CrB-type HfAl (Cmcm)
functional: PBEsol + SOC
resistivity at 300 K (a): 16 μΩ cm
resistivity at 300 K (b): 50 μΩ cm
resistivity at 300 K (c): 41 μΩ cm

HfCuSiAs (P4/nmm)
functional: r2SCAN meta-GGA
resistivity at 300 K (a): 12 μΩ cm
resistivity at 300 K (c): 51 μΩ cm

In1 Ir4 Mg1 Sc2 (P4/mmm)
functional: PBEsol + SOC
resistivity at 300 K (a): 7.7 μΩ cm
resistivity at 300 K (c): 8.4 μΩ cm

La2 O1 (P4/mmm)
functional: r2SCAN meta-GGA
resistivity at 300 K (a): 60 μΩ cm
resistivity at 300 K (c): 53 μΩ cm

Er1 Ga1 Ni1 (Pnma)
functional: r2SCAN meta-GGA
resistivity at 300 K (a): 40 μΩ cm
resistivity at 300 K (b): 34 μΩ cm
resistivity at 300 K (c): 69 μΩ cm

Rh1 Sn1 Th1 (P-62m)
functional: r2SCAN meta-GGA
resistivity at 300 K (a): 73 μΩ cm
resistivity at 300 K (c): 27 μΩ cm

CrB-type ScSi (Cmcm)
functional: r2SCAN meta-GGA
resistivity at 300 K (a): 48 μΩ cm
resistivity at 300 K (b): 30 μΩ cm
resistivity at 300 K (c): 8.8 μΩ cm
experiment: resistivity 30 μΩ cm (293 K)

B1 Fe6 Ga2 (P-62m)
functional: DFT (PBEsol)
resistivity at 300 K (a): 26 μΩ cm
resistivity at 300 K (c): 15 μΩ cm